Simulation summary

| Crystal | Space group | Functional | Lowest empty 4f level in r2SCAN+U [eV] | Position of the highest occupied 4f level (r2SCAN+U) [eV] |
|---|---|---|---|---|
| intermetallic EuNiIr | Cmcm | r²SCAN+U, with Eu²⁺ and U = 5 eV | 8.6 | -0.9 |
| EuHCl | P4/nmm | r²SCAN+U, with Eu²⁺ and U = 5 eV | 11.8 | 1.5 |
| Eu<sub>4</sub>As<sub>2</sub>O | I4/mmm | r²SCAN+U, with Eu²⁺ and U = 5 eV | 8.9 | -1.1 |
| SrEu(CO3)2 | Pm | r²SCAN+U, with Eu²⁺ and U = 5 eV | 12.8 | 2.0 |
| CaEu<sub>3</sub>Cl<sub>4</sub>F<sub>4</sub> | P4mm | r²SCAN+U, with Eu²⁺ and U = 5 eV | 13.2 | 2.6 |
| rock-salt EuTe | - | r²SCAN+U, with Eu²⁺ and U = 5 eV | 9.2 | -1.1 |
| FeB-type EuCu | - | r²SCAN+U, with Eu²⁺ and U = 5 eV | 8.4 | -2.0 |
| EuYBrF<sub>4</sub> | Pmma | r²SCAN+U, with Eu²⁺ and U = 5 eV | 12.4 | 1.8 |
| EuB<sub>2</sub>O<sub>3</sub>F<sub>2</sub> | P31m | r²SCAN+U, with Eu²⁺ and U = 5 eV | 13.9 | 2.9 |
| europium zinc hydride (EuZnH<sub>4</sub>) | P2<sub>1</sub>/m | r²SCAN+U, with Eu²⁺ and U = 5 eV | 9.6 | -0.7 |
| Eu<sub>3</sub>(PO<sub>4</sub>)<sub>2</sub> | P-3m1 | r²SCAN+U, with Eu²⁺ and U = 5 eV | 13.0 | 2.5 |
| Eu2RuH6 | Fm-3m | r²SCAN+U, with Eu²⁺ and U = 5 eV | 10.8 | 0.5 |
| Eu<sub>2</sub>HClF<sub>2</sub> | P-3m1 | r²SCAN+U, with Eu²⁺ and U = 5 eV | 11.6 | 1.0 |
| EuMg(CO<sub>3</sub>)<sub>2</sub> | R-3c | r²SCAN+U, with Eu²⁺ and U = 5 eV | 12.9 | 2.3 |
| EuGa<sub>2</sub>O(BO<sub>3</sub>)<sub>2</sub> | C2 | r²SCAN+U, with Eu²⁺ and U = 5 eV | 13.2 | 2.4 |